Computed values

CH2CHCCH* → CH2CHCC* + H* on the Si/Ti-terminated C54-TiSi2(131) surface (lattice parameters a < b < c) by harmonic transition-state theory on rev-vdW-DF2 (remark: this method missed its lab check on barriers) => log10(k1/s⁻¹), forward step, T = 200 °C 2.8, log10(k1/s⁻¹), forward step, T = 300 °C 4.7, log10(k1/s⁻¹), forward step, T = 400 °C 6.1, log10 of the reverse rate coefficient in s⁻¹ per surface site at 300 °C, for unit coverages of the reacting species 6.6, log10 of the reaction probability per gas-surface collision at 300 °C 0.0
Si2N2O [Cmc21], cleavage on the (100) plane, sinoite structure, axes c < b < a, a cut that shares one atomic plane's atoms between the two sides, with O outermost on both sides by DFT (r2SCAN) (remark: this cut was chosen for its relaxed work, and a flat one may break fewer bonds) => normal traction Tn at rigid opening δ = 1.4 Å 21.7 GPa, normal traction Tn at rigid opening δ = 1.9 Å 9.64 GPa, normal traction Tn at rigid opening δ = 2.6 Å 2.35 GPa, normal traction Tn at rigid opening δ = 3.6 Å 0.45 GPa
W diffusion along the Σ13 (31-40)[0001] symmetric tilt grain boundary in hcp Ru by DFT (r2SCAN) (remark: this method missed its lab check) => solute segregation energy from the preferred site in bulk ruthenium (negative for binding) -0.34 eV
silicon carbide (SiC) [F-43m], C-site O at a perfect (undissociated) screw dislocation, Burgers vector 1/2⟨110⟩, line along ⟨110⟩, core structure: glide set, reconstructed with a double period, one defect per 12.3 Å of line by DFT (r2SCAN) (remark: this method missed its lab check in Si) => defect–dislocation binding energy at EF = EV + 0.28 eV, positive for attraction 2.02 eV, defect–dislocation binding energy at EF = EV + 1.72 eV, positive for attraction 3.23 eV
amorphous In-Ga-Zn-O (In:Ga:Zn = 3:2:1), In atom (bonded to 7 O; to 6 O without the defect; 2.65 Å from the defect) at interstitial H (charge +1; as a hydroxyl; nearest metals In at 2.6 Å, In at 2.7 Å, In at 2.7 Å, Ga at 2.8 Å and In at 3.0 Å) by DFT (r2SCAN) (remark: not checked against measurements; a learned potential made the glass; without the cell's charged background, about 0.2 eV higher per unit of positive charge; with the core hole its sign may differ) => initial-state In 1s core-level shift (CLS) from the mean In binding energy in the defect-free film 0.02 eV, initial-state In 1s core-level shift (CLS) from the same atom's binding energy in the pristine structure 0.31 eV
aqueous [Ga(C5H10NO2S)(H2O)4]²⁺, octahedral, singlet, ligand bound by 1 amine N and 1 carboxyl O; ligand, in any protonation state: L-methioninate by ωB97M-V/SMD//B3LYP-D4 with no outer waters => net atomic charge of gallium from intrinsic atomic orbitals 1.36 e, intrinsic atomic orbital charge on the L-methioninate ligand -0.24 e, average H2O ligand charge (IAO) 0.22 e, maximum hydrogen IAO charge 0.455 e
amorphous oxide of Ga and Zn in the atomic ratio 2:1, Ga atom (bonded to 4 O; 3.77 Å from the defect) at an O vacancy (charge +2; the missing O was bonded to 2 Ga and 1 Zn; nearest metals Ga at 2.0 Å, Ga at 2.3 Å, Zn at 2.5 Å, Ga at 3.1 Å and Ga at 3.4 Å) by DFT (r2SCAN) (remark: not checked against measurements; a learned potential made the glass; includes a lasting rearrangement of the glass; without the cell's charged background, about 0.2 eV higher per unit of positive charge; with the core hole its sign may differ) => initial-state Ga 1s core-level shift (CLS) from the mean Ga binding energy in the defect-free film 0.10 eV, initial-state Ga 1s core-level shift (CLS) from the same atom's binding energy in the pristine structure -0.12 eV
C on Si's site near the interface of nitrided SiO2 on the polar faces of 4H-SiC, 0.7 Å into the 4H-SiC from interface 1, the Si face, (0001), of 4H-SiC against nitrided SiO2 by DFT (r2SCAN) (remark: one site in one model; one charge is only metastable; the same calculation in HSE06 missed its lab check) => thermodynamic charge-state transition energy (0/-2) measured from the valence band top of 4H-SiC 2.61 eV, thermodynamic charge-state transition energy (-1/-2) measured from the valence band top of 4H-SiC 2.76 eV
clean (110) surface of GaP, etch step HF(g) → F (on 1 Ga) + H (on 1 P) (HF splitting its H-F bond, starting over Ga and P), simulation cell with a 1.25 nm² cross-section parallel to the surface by HSE06-D3(BJ)//r2SCAN+rVV10 (remark: not checked against measurements) => energy barrier from the adsorbed state 0.25 eV, transition-state energy relative to the separated reactants -0.33 eV, reverse barrier 0.55 eV
hydroxylated wurtzite ZnO(0001) (5.6 bridging OH/nm²), surface O atom (bonded to 2 Zn, and to Sn of the adsorbate; 0.2 Å above the adsorbate-free surface's top heavy atom) beside the adsorbed product of the step O-H* + Sn(iPr)(NMe2)3 → O-Sn(iPr)(NMe2)2* + HNMe2, adsorbed at an areal density of 0.92/nm² by r2SCAN+rVV10 (remark: the slab has an unscreened polarization field; the product may have lower forms) => min. O-Zn bond distance 2.00 Å, maximum bond distance r_max(O–Zn) 2.26 Å, O(surface)-Sn(adsorbate) bond distance 1.98 Å
lanthanum disilicide (LaSi2) [I4_1/amd], anti-site disordering, S_LRO = 0.74, versus 1 for the ordered crystal and 0 for random site occupancy, static ions, orientational average by LDA + Kubo-Greenwood on PBEsol geometries (remark: not checked against measurements; from only two cells; the lattice partly rebuilt itself on relaxing; a cell changed shape, which a film might not allow; not fully relaxed) => ρ0 125 μΩ cm
(111) face of TiN with NH filling all positions of the missing next nitrogen layer, N atom (in C7H13N2Ti; bonded to 2 C and Ti; accepting an H bond from N) of the adsorbed product of the step N-Ti(C5H5)(NMe2)2* + NH3 → N-Ti(C5H5)(NH2)(NMe2)* + HNMe2 (earlier: TiCp(NMe2)3 binds at N-H and loses NMe2 as HNMe2), adsorbed at an areal density of 1.08/nm² by RPBE ΔSCF on r2SCAN+rVV10 geometries (remark: its lab check passed, but had no case like this; an idealized termination; the product may have lower forms; the hole is probably overscreened in this small cell) => N 1s binding energy (referenced to the Fermi level, calibrated to one measured line) 398.40 eV, binding energy offset of the nitrogen 1s photoemission peak from the substrate's own peak 1.18 eV
TaSi2 [P6222], Cd on Ta's site by DFT (r2SCAN) => Bader charge on Cd 0.32 e, local magnetic moment on Cd 0 μB, relaxation volume 6.7 Å³, closest Cd-Si contact 2.67 Å, closest Cd-Ta contact 3.24 Å
t-phase Hf0.5Zr0.5O2 (space group P42/nmc) with 9.38 cation% La and 9.38 cation% V, stress-free, Hf13Zr13La3V3O64 SQS supercell, one configuration by DFT (PBEsol) (remark: the same calculation in r2SCAN+rVV10 missed its lab check; the tetragonal cell is distorted, and is tetragonal only on average) => direction-averaged clamped-strain static permittivity 36.4, lowest principal clamped static permittivity ε^S 26.2, intermediate principal low-frequency dielectric constant at constant strain, ionic plus electronic 37.8, largest principal static dielectric constant at fixed strain 45.1
reactant complex (RC) of the protolysis Al(CH3O)2F(g) + CH3OH(g) → Al(CH3O)3(g) + HF(g), total electron spin 0 by PW6B95-D3(BJ)//ωB97X-D3(BJ) (remark: not checked against measurements) => H − H(separated reactants) at 298 K -108.9 kJ/mol
Ge-H bond scission in GeH3-H by OH⁻ with N(CH3)4⁺ in water, 1 M pre-complexed etchant, +3 explicit H2O, associative route by ωB97M-V/C-PCM//B3LYP-D4 (remark: this method missed its lab check; no saddle was found, so a constrained structure stands in for it) => free energy of the second transition state (Ge–H bond breaking) relative to the isolated reactants at 25 °C 109.2 kJ/mol
4H-SiC (space group P6₃mc) in which Be replaces 6.25% of the C atoms (3.0×10²¹ cm⁻³), neutral dopant in a periodic supercell, quasi-cubic site with 4 Si neighbors, undoped r2SCAN lattice parameters, 3m site symmetry, without SOC by HSE06 on r2SCAN geometries (remark: not checked against measurements; another form is close in energy, and other methods may prefer it; the valence band edge is ill-defined) => computed band centre of the minority-spin Be p impurity band in the band gap above the VBM 0.75 eV, computed minority-spin Be p gap-level bottom above the VBM 0.41 eV, computed top of the minority-spin-channel Be p defect band in the gap, referenced to the VBM 0.95 eV, fractional occupation of the minority-spin Be p level within the gap 90 %, Be-projected weight of the minority-spin Be p level within the bandgap 29 %
trimolybdenum silicide (Mo3Si) [Pm-3n], freestanding nanowire (growth direction [100], diameter 0.96 nm), 24 atoms/cell, cell formula Mo18Si6, 300 K, I ∥ wire axis by PBEsol on rescaled r2SCAN geometries (remark: not checked against measurements) => ballistic conductance Gb 7.23 G₀, ballistic conductance per unit area 0.790 ×10¹⁵ S/m², (G_bal/A)/(G_bal/A)_bulk 0.975, conductivity normalised by its bulk value at the same constant τ 0.513, majority-spin ballistic conductance fraction G_maj/(G_maj + G_min) 49 %
one Al adatom on the Pt(111) surface biaxially compressed by 1.5% by RPBE (remark: the same calculation in r2SCAN+rVV10 missed its lab check on metal adatoms) => adsorption energy referenced to the isolated gas-phase atom (negative if bound) -4.363 eV
tantalum (Ta) [Im-3m], random distribution of Nb on the Ta sublattice, N_defects/N_sites = 25.0/100 by LDA on PBEsol geometries => electronic density of states at the Fermi energy, N(EF) 1.3 states/(eV atom)
amorphous SiO2 slab bearing 4.1 OH per square nanometer of surface, band of the O-H stretch of OH bonded to Si (one mode per cell) at the reacting site after the step O-H* + O-Ru(EtCp)* → (O)2Ru* + EtCpH (earlier: Ru(EtCp)(dmpd) binds at O-H and loses dmpd as Hdmpd; dmpd = 2,4-dimethylpentadienyl), cell covering 1.5 square nanometres by DFT (PBEsol) (remark: such values missed their lab check in r2SCAN+rVV10; one small patch, and a learned potential made the glass; the product may have lower forms) => harmonic vibrational frequency 3714 cm⁻¹
zinc-blende gallium arsenide, Ag diffusing interstitially, path: the lowest for long-range travel, charge +1 by DFT (PBEsol) (remark: a rival form or path lies close; the same calculation in r2SCAN missed its lab check) => lowest principal value of the migration dipole tensor, P_saddle − ⟨P_ground⟩ with the ground state averaged over its orientations (positive when it dilates the lattice) -0.7 eV, intermediate principal value of the saddle-point elastic dipole tensor relative to the orientation-averaged ground state (positive = expansive) 2.9 eV, ΔP_max, largest principal elastic dipole of the transition state after subtracting the orientation-averaged ground-state dipole (positive for dilatation of the crystal) 2.9 eV
bare (10-10) surface of AlN, ordered monolayer of the carboxylic acid C12H24O3 (R-COOH → RCOO* + H*, R = 11-hydroxyundecyl, H* on a surface anion), coverage 2.59 molecules nm⁻², 2 per surface cell by r2SCAN+rVV10 on rev-vdW-DF2 geometries (remark: this kind of calculation missed its lab check; such changes were mostly too negative) => work function change upon coating (vacuum level shift, no band bending) -1.31 eV
gas-phase formation of Ir(NH2)2F4 and HF from Ir(NH2)F5 and NH3 by protonolysis by PBE0-D3(BJ)//ωB97X-D3(BJ) (remark: the same calculation in ωB97M-V missed its lab check on transition metals' reaction enthalpies; strong spin-orbit coupling is left out) => reaction enthalpy ΔHr (298 K) -75.0 kJ/mol
amorphous Ga-Zn oxide (Ga:Zn = 1:2), Zn atom (neighbours O at 1.86, 1.91 and 1.94 Å; nearest metal Zn at 2.76 Å; 2.15 Å from the defect) at an O vacancy (charge +2; the missing O was bonded to 3 Zn; nearest metals Zn at 2.1 Å, Zn at 2.7 Å, Zn at 2.7 Å, Ga at 3.2 Å and Zn at 3.3 Å) by HSE06 ΔSCF on r2SCAN geometries (remark: not checked against measurements; a learned potential made the glass; includes a lasting rearrangement of the glass; without the cell's charged background, about 0.2 eV higher per unit of positive charge) => XPS chemical shift ΔEb of the Zn 2p level relative to its mean in the defect-free film 0.71 eV
initially clean Al(110) surface with O at a coverage of 2.2 × 10¹⁴ cm⁻², recoil ejection of AlO from the surface, outward kick normal to the surface on all of AlO including shared ligands, 6 Al-Al, 1 Al-O, 2 O-Al bonds to the surface, Al 1.29 Å below the highest atom, A = 0.90 nm², T = 0 K by DFT (r2SCAN) (remark: this method missed its lab check on differences between elements' cohesive energies) => rigid separation energy of neutral AlO from the surface (no atoms relaxed) 7.34 eV
polar orthorhombic hafnium oxide [Pca2_1], defect pair of N replacing O and Ta replacing Hf, charge +1, spin 1/2, on the O site with 3 Hf at a mean 2.10 Å, about C1 symmetry, nucleus: Ta with 1 N at 2.00 Å and 6 O at 2.02 to 2.15 Å, part of the defect, 2.0 Å from the atom with the most spin by DD-PBE0 on HSE06 geometries (remark: the electron may be partly the host's own) => integrated spin magnetization in the atom's Voronoi volume -0.010 electrons
breaking of the Si-Ge bond in a cluster model of SiGe, Si(OH)3-Ge(GeH3)3, on reaction with F⁻ in the aqueous phase, extra explicit waters: 3, etchant: 1 M, mechanism: associative by ωB97M-V/C-PCM//B3LYP-D4 (remark: this method missed its lab check; the change with temperature is unreliable; ωB97M-V's barriers for Ge and SiGe are far above those from measured etch rates) => log10 of the Eyring rate constant per bond (s⁻¹) at 80 °C and 1 M etchant 5.1
monoclinic zirconia, defect pair of Cl replacing O and an interstitial F atom, lowest-energy configuration for each charge state by hybrid DFT (HSE06) (remark: not checked against measurements) => charge-state -1 relaxation volume, Fermi level pinned to the valence band edge 9.4 Å³, ΔV_rel (q = -1, EF = EC) 10.0 Å³
tantalum carbide (TaC) [Fm-3m], Sn replacing Ta by DFT (r2SCAN) => Bader charge on Sn 1.83 e, local magnetic moment on Sn 0 μB, relaxation volume 4.4 Å³, closest Sn-C contact 2.26 Å
GaN(10-10), clean except for one Mg in the nearest like top site not bonded to the site, reaction CH3* + H* → CH4(g) (recombinative desorption) at two bonded surface atoms (Ga-CH3 and N-H), cell cross-section 1.32 nm² parallel to the surface by transition-state theory on RPBE//r2SCAN+rVV10 (remark: r2SCAN+rVV10 missed its lab check on barriers) => base-10 logarithm of the barrier-crossing rate constant in s⁻¹ at 700 °C 2.1, base-10 logarithm of the barrier-crossing rate constant in s⁻¹ at 900 °C 4.0, base-10 logarithm of the barrier-crossing rate constant in s⁻¹ at 1100 °C 5.4
zero-bias junction of FE Hf0.5Zr0.5O2(001) (Pca2_1) with O-terminated RuO2(100) on both sides, 8 cation planes thick, ordered alloy, rutile RuO2 strained to fit the film, abrupt single-domain model, polarization counted from cubic fluorite, with 1 O removed for each outermost cation at its top interface, polarized away from the top interface, at the interface that the polarization points toward by r2SCAN+rVV10 (remark: not checked against measurements; an electrode reconstructed; the film reconstructed here) => distance along the interface normal from the film's last cations to the 1st electrode layer 1.44 Å, buckling of the first electrode layer 0.54 Å, electrode Bader charge (half nearest the interface) -2.72 e/nm², average Bader charge of the film's outermost O atoms -1.16 e, z(outermost O) − z(outermost cations) in the film (z pointing outward) 1.22 Å